Q: What does r²SCAN+rVV10 give for Cd substituting for Ti in karrooite (MgTi2O5) in Cmcm (1 in 12)?
A: The net spin magnetization integrated over the cell is 2 μB and the maximum local spin moment is 0.560 μB.

Q: What does BLYP give for a Ni dopant on a Ga site in wurtzite GaP (site fraction 1/18) (remark: doubtful)?
A: The net spin magnetization integrated over the cell is 1.016 μB and the maximum local spin moment is 0.502 μB.

Task: estimate the MGGAC result for As substituting for Se in MgZn3SeTe3 in R3m (1 in 4) (remark: doubtful: the moment doesn't fit the electron count, so bands are partly filled on this k-mesh).
Answer: net spin magnetization integrated over the cell 0.601 μB and maximum local spin moment 0.086 μB

Q: What does DFT-r2SCAN give for a Bi dopant on a Gd site in M-type GdTaO4 in C2/c (site fraction 1/4)?
A: The net spin magnetization integrated over the cell is 21 μB and the maximum local spin moment is 6.753 μB.

Q: What does mBJ give for Ge substituting for Ag in delafossite AgAlO2 in R-3m (14.3% Ge)?
A: The net spin magnetization integrated over the cell is 1 μB and the maximum local spin moment is 0.317 μB.

Task: estimate the DFT-PBEsol result for a Mn dopant on a Pt site in pyrite PtN2 (12.5% Mn doping).
Answer: net spin magnetization integrated over the cell 3 μB and maximum local spin moment 2.779 μB

Task: estimate the r²SCAN+D4 result for a neutral Ga-on-P antisite (site 4 of 7) in InGa4Al2P7 in R3m (42-atom cell) (remark: doubtful: the moment doesn't fit the electron count, so bands are partly filled on this k-mesh).
Answer: net spin magnetization integrated over the cell 1.746 μB and maximum local spin moment 0.263 μB

Q: What does r²SCAN+D3(BJ) give for a neutral Zr monovacancy in cubic ZrTiZn4 in F-43m (calculated in a cell of 24 atoms) (remark: doubtful)?
A: The net spin magnetization integrated over the cell is 8.279 μB.